Calculated properties

1. gaseous V(NtBu)H3, name: (tert-butylimido)trihydridovanadium: B2GP-PLYP-D3(BJ)//ωB97X-D3(BJ) (remark: not checked against measurements) vertical electron affinity 0.44 eV, adiabatic electron affinity 1.03 eV, anion vertical detachment energy 1.43 eV
2. freestanding ZrO$_{2}$ membrane with (101) faces and 6 cation layers, derived from the tetragonal P42/nmc polymorph, orientation indexed to a 3.6 × 3.6 × 5.2 Å cell, clean slab, 1 substitutional Hf at Zr sites in each 45 Å² lateral cell, dopants in the middle of the slab: r2SCAN+rVV10 (remark: not checked against measurements; the k-mesh can miss a band edge) ionisation energy (mean of both faces) 7.14 eV, electron affinity (mean of both faces) 2.91 eV, calculated band gap (counting any surface states) 4.2 eV
3. hydroxylated hexagonal La2O3(0001), with 10.0 OH per nm², C atom (in CHO2; bonded to H and 2 O) of the adsorbed product of the step OH* + HCOOH → O2CH* + H2O, coverage 0.83 per nm²: PBEsol ΔSCF on r2SCAN+rVV10 geometries (remark: not checked against measurements; one of several forms of this termination; the surface is metastable, as it has a lower form; the product may have lower forms; a little less sure, as it converged slowly) core-level C 1s binding-energy shift (relative to C bonded to H and 2 O in gaseous HCOOH) -3.13 eV
4. a shorted capacitor of polar (Pca21) HfO2 (001) between Mo(110) electrodes, 8 cation planes thick, bcc Mo strained to fit the film, abrupt single-domain model, polarization counted from cubic fluorite, with 1/2 O added and 1/2 H added for each outermost cation at its top interface, polarized away from the top interface: LDA on r2SCAN+rVV10 geometries (remark: not checked against measurements; includes any change in the interface's reconstruction) energy change from the stoichiometric interface (relative to O2 and H2 at 0 K, uncorrected) -5.03 eV per OH added
5. the gas-phase dissociative ionization e⁻ + Zr(OMe)3(OSiMe3) → Zr(OMe)2(OSiMe3) + OCH3⁺ (rearranged) + 2 e⁻: B2GP-PLYP-D3(BJ)//ωB97X-D3(BJ) (remark: not checked against measurements) thermochemical threshold energy at 0 K 12.14 eV
6. reaction AlH3(N(CH3)3)* → AlH3* + N(CH3)3* on Al/Rh-terminated RhAl(110) precovered with 15.8 Rh per nm², surface cell area 1.01 nm²: harmonic transition-state theory on rev-vdW-DF2 (remark: this method missed its lab check on clean surfaces' barriers; an adsorbed state may be short-lived; it may split as it lands; only an estimate, as no saddle converged; may be too fast, as any rise to the separated fragments isn't counted) log10 of the forward rate constant in s⁻¹ (200 °C) -4.8, log10 of the forward rate constant in s⁻¹ (300 °C) -1.6, log10 of the forward rate constant in s⁻¹ (400 °C) 0.6
7. NaCl-type BaO with 2 Mg substituted for Ba per 16 formula units, a single stress-free quasirandom cell with Cm symmetry, pseudocubic lattice constants a ≤ b ≤ c: DFT-PBEsol (remark: not checked against measurements; the cell is polar, so this may be a frozen ferroelectric's response; includes local shifts around the defects) ionic polarization from formal charges 22.5 μC/cm²
8. gas-phase reaction Cr(CO)5(CNMe) → Cr(CO)4(CNMe) + CO, CNMe: methyl isocyanide: a collision-limit estimate on ωB97M-V//PBE0-D3(BJ) (remark: not checked against measurements) log10 of an upper bound on the high-pressure rate constant in s⁻¹ (200 °C) 1.1, log10 of an upper bound on the high-pressure rate constant in s⁻¹ (300 °C) 4.2, log10 of an upper bound on the high-pressure rate constant in s⁻¹ (400 °C) 6.3
9. reaction ZrCpCl2* → ZrCl2* + (Cp)* on Al-terminated D023-ZrAl3(110): RPBE//rev-vdW-DF2 (remark: this method puts whole depositions too far uphill) reaction energy (each species adsorbed separately) 0.63 eV
10. In$_{2}$O$_{3}$ (amorphous), In atom (bonded to 5 O; 3.11 Å from the defect) at interstitial H (charge -1; as a hydroxyl; nearest metals In at 2.3 Å, In at 2.7 Å, In at 2.7 Å, In at 2.8 Å and In at 3.1 Å): HSE06 on r2SCAN geometries (remark: such values missed their lab check, which had only other elements; a learned potential made the glass; it may ionize in a larger cell; metals trap two of the electrons, and in HSE06 such forms are almost never as stable as charge +1; includes a lasting rearrangement of the glass) quadrupole coupling C_Q of ¹¹⁵In 116 MHz
11. monoclinic HfO$_{2}$ in P2$_{1}$/c, $\mathrm{Sn_{Hf}}$-$\mathrm{C_{O}}$ complex, O site surrounded by 4 Hf atoms averaging 2.20 Å away, m$_{tot}$(q = 0) = 2 μB, m$_{tot}$(q = -1) = 1 μB, q = 0 not in its ground-state configuration: HISS (remark: one charge is never the lowest (negative U); this method missed its lab check) transition level above valence band (0/-1) 3.30 eV, transition level below conduction band (0/-1) 3.28 eV
12. rearranged form of amorphous Si3N4 with F and NH, one impact of a neutral 50 eV Ar atom, incident at 55° from the normal, on a line that passes 0.90 Å from H 0.7 Å above the top and 0.89 Å from N at the top, slab at 0 K, depths below the host's highest atom, negative above it: r2SCAN molecular dynamics (remark: one trajectory, not a mean; a learned potential made the glass) kinetic energy of the projectile (at 22.6 fs) 28.55 eV, kinetic energy of the projectile (at 28.7 fs) 20.22 eV, kinetic energy of the projectile (at 63.4 fs) 8.97 eV, kinetic energy of the projectile (at 100.7 fs) 8.60 eV, kinetic energy of the projectile (at 131.2 fs) 8.96 eV, kinetic energy of the projectile (at 173.2 fs) 8.95 eV